| formula | space group | system | method | remark | result |
|---|---|---|---|---|---|
| diamond-cubic Ge | - | nearest-neighbor C_Ge–N_Ge pair, in its lowest form at each charge | DD-r2SCAN | - | relaxation volume (charge -1, Fermi level at the valence band top) -36.4 Å³; relaxation volume (charge -1, Fermi level at the conduction band bottom) -44.1 Å³; slope of the formation energy with tensile biaxial strain in the (001) plane (charge -1, Fermi level at the valence band top) 218 meV/%; slope of the formation energy with tensile strain under uniaxial stress along [110] (charge -1, Fermi level at the valence band top, minimum over orientations) 19 meV/%; slope of the formation energy with tensile strain under uniaxial stress along [110] (charge -1, Fermi level at the valence band top, maximum over orientations) 194 meV/% |
| 4H-SiC | P63mc | B on C's site next to Sc on Si's site, in its lowest form at each charge | hybrid DFT (HSE06) | not checked against measurements | relaxation volume (charge -1, Fermi level at the valence band top) 13.5 Å³; relaxation volume (charge -1, Fermi level at the conduction band bottom) 13.1 Å³; slope of the formation energy with tensile biaxial strain in the (001) plane (charge -1, Fermi level at the valence band top) -332 meV/%; slope of the formation energy with tensile strain under uniaxial stress along [100] (charge -1, Fermi level at the valence band top, minimum over orientations) -182 meV/%; slope of the formation energy with tensile strain under uniaxial stress along [100] (charge -1, Fermi level at the valence band top, maximum over orientations) -106 meV/% |
| wurtzite GaN | P63mc | Cd on Ga's site next to interstitial Li, in its lowest form at each charge | hybrid DFT (HSE06) | not checked against measurements | relaxation volume (charge +1, Fermi level at the valence band top) 12.9 Å³; relaxation volume (charge +1, Fermi level at the conduction band bottom) 19.0 Å³; slope of the formation energy with tensile biaxial strain in the (001) plane (charge +1, Fermi level at the valence band top) -231 meV/%; slope of the formation energy with tensile strain under uniaxial stress along [100] (charge +1, Fermi level at the valence band top, minimum over orientations) -97 meV/%; slope of the formation energy with tensile strain under uniaxial stress along [100] (charge +1, Fermi level at the valence band top, maximum over orientations) -69 meV/% |
| HfO2 | Pca21 | C on O's site next to Ta on Hf's site, in its lowest form at each charge | DD-r2SCAN | not checked against measurements | relaxation volume (charge +3, Fermi level at the valence band top) 3.8 Å³; relaxation volume (charge +3, Fermi level at the conduction band bottom) 9.3 Å³; slope of the formation energy with tensile biaxial strain in the (001) plane (charge +3, Fermi level at the valence band top) -85 meV/%; slope of the formation energy with tensile strain under uniaxial stress along [100] (charge +3, Fermi level at the valence band top) -44 meV/% |